First-principles data

r2SCAN gives Al16FeTi16Hf15 (space group P-3m1) a net spin moment of 0.0 μB/atom.
r2SCAN predicts that a (110) slab of Au2Nb3 (space group I4/mmm) has a specific surface energy of 1.8 J/m².
r2SCAN gives BeRu3V2 (space group P4/mmm) a modulus of rigidity of 120 GPa and an elastic modulus (E) of 311 GPa.
r2SCAN predicts that Sn2Pd2Ba3 (space group Pbcm) has an atomic volume of 31 Å^3/atom.
r2SCAN+U gives Al7Cu4TmO16 (space group P2/m) (remark: 4f moments left out) a net spin moment of 0.0 μB/atom.
r2SCAN gives LiV2F6 (space group P42/mnm) an elongation of the equilibrium crystal shape of 1.19, a flatness of the Wulff polyhedron of 1, an area-averaged γ of the equilibrium crystal shape (ECS) of 0.804 J/m² and a 5 nm particle formation energy of -3.161 eV per atom.
HSE06 predicts that CdZr(AsO4)2 (space group C2/m) has a theoretical smallest valence-to-conduction band separation at the same k-point of 4.86 eV.
RPBE gives a (10-10) slab of AlV4C3 MAX phase an adsorption energy of atomic nitrogen at the GGA-RPBE level of -1.06 eV.
r2SCAN+D4 gives Sb3TeSe2 (space group P-3m1) a net spin moment of 0.0 μB/atom.
the study of adsorption in HSE06+D4 (starting from r2SCAN's structures) gives a (021) slab of Cu3BaS3 (space group Cmcm) (slab: large) an E_ads(H) from HSE06+D4 of -0.77 eV.
r2SCAN gives AlReSc (space group Cmcm) a density of 8.33 g/cm^3, a formation energy ΔEcp relative to the most competing phases of 8 meV atom⁻¹, an E_coh of 5.53 eV per atom and a density of states at the Fermi level of 0.59 per eV per atom.
the study of adsorption in HSE06+D4 (starting from r2SCAN's structures) predicts that the (001) surface of Ca2Ni2Cu (space group Immm) has an E_ads(H) from HSE06+D4 of -0.84 eV, a HSE06-D4 adsorption energy of CO of -2.40 eV and a hydrogen adsorption energy minus CO adsorption energy from HSE06 with the D4 dispersion correction of 1.56 eV.
r2SCAN+rVV10 gives germanium(II) oxide (GeO) (space group P4/nmm) a net spin moment of 0.0 μB/atom.
r2SCAN predicts that ordered Mn3Ge0.5Si0.5 (space group P4/mmm) has an enthalpy of formation of -0.2 eV per atom.
r2SCAN+rVV10, against HSE06's band edges predicts that S-site N (NS) in ordered CdSe0.2S0.8 (space group R3m) has an EA − EV of 0.24 eV and a depth of the defect's deepest level from the nearer band edge of 0.24 eV.
r2SCAN predicts that Ba2LaCu2CoO7 (space group Pmmm) has a density of 6.54 g/cm^3, a formation energy ΔEcp relative to the most competing phases of 26 meV atom⁻¹, an E_coh of 5.23 eV per atom and a density of states at the Fermi level of 0.17 per eV per atom.